Computed values

Crystal & Space group & Method & Computed band gap [eV] & expt. \\
\hline
copper(II) hexafluorozirconate & I4/mmm, #139 & hybrid DFT (HSE06) & 4.42 & - \\
Br1 H2 Pu1 & R-3m, #166 & hybrid DFT (HSE06) & 3.15 & - \\
Cl6 In2 Li1 Np1 & C2/m, #12 & r²SCAN+rVV10 & 1.66 & - \\
C$_{16}$H$_{13}$BrO$_{2}$ & P2$_{1}$, #4 & hybrid DFT (HSE06) & 3.36 & - \\
FePO4 & I-4 & hybrid DFT (HSE06) & 4.48 & - \\
Fe1 Nb1 O8 Sr4 & Cmmm, #65 & hybrid DFT (HSE06) & 3.07 & - \\
C$_{21}$H$_{14}$ClFO$_{2}$ & P-1, #2 & hybrid DFT (HSE06) & 3.17 & - \\
Bi2 Ni1 O6 Pb1 & R3, #146 & hybrid DFT (HSE06) & 3.01 & - \\
Tl$_{3}$AsS$_{4}$ fangite & - & hybrid DFT (HSE06) & 2.18 & band gap 1.8 eV \\
Cl1 Cs1 F2 Tl2 & P2$_{1}$/m, #11 & hybrid DFT (HSE06) & 4.05 & - \\
Ni5 Rh2 V2 & P-1, #2 & DFT (r2SCAN) & 0.00 & - \\
Pt1 S5 Ta2 & Cmcm, #63 & hybrid DFT (HSE06) & 0.40 & - \\
Fe1 Ge1 O8 Pa2 & Cmmm, #65 & hybrid DFT (HSE06) & 3.21 & - \\
LiBrF4 & I-4 & hybrid DFT (HSE06) & 5.19 & - \\
Al1 Cu5 & Amm2, #38 & DFT (r2SCAN) & 0.00 & - \\
Rb3K3CrCl8 & C2/m & hybrid DFT (HSE06) & 3.40 & - \\